Task: estimate the r²SCAN+U result for LiNiAlF₆ (No. 102).
Answer: Bader partial charge averaged over Li sites 0.92 e, Bader partial charge averaged over Ni sites 1.52 e, Bader partial charge averaged over Al sites 2.64 e and Bader partial charge averaged over F sites -0.85 e

Task: estimate the r2SCAN result for MgNiIn₄ (No. 63).
Answer: Bader partial charge averaged over Mg sites 1.50 e, Bader partial charge averaged over Ni sites -0.95 e and Bader partial charge averaged over In sites -0.14 e

Q: What does r2SCAN give for AlB2-type U₂Ti?
A: The Bader partial charge averaged over U sites is -0.49 e and the Bader partial charge averaged over Ti sites is 0.99 e.

Q: What does r2SCAN give for Ti₁₀Ge₆C (No. 162)?
A: The Bader partial charge averaged over Ti sites is 1.22 e, the Bader partial charge averaged over Ge sites is -1.70 e and the Bader partial charge averaged over C sites is -2.03 e.